Calculated properties

LDA gives a neutral Sn-on-Sc antisite defect (Sn_Sc) in half-Heusler ScAuSn (24 atoms/cell) a calculated largest eigenvalue gap in the neighborhood of the Fermi level of 0.294 eV and a calculated E_LUMO − E_HOMO of 0.000 eV.
r2SCAN+D4 predicts that neutral interstitial Be (Beᵢ) in LaBeSbO [No. 129] (pure-element reservoirs, 32-atom supercell) (remark: doubtful: it includes the strain energy of another functional's geometry) has a formation enthalpy of 2.11 eV.
r²SCAN gives a (001)-oriented surface of WMo₂ [No. 69] (d_slab = 13.3 Å) an electron work function of 4.58 eV.
LDA predicts that YTaBr₈ [No. 3] (remark: doubtful: it includes the strain energy of another functional's geometry) has a formation energy from the elements of -1.57 eV atom⁻¹.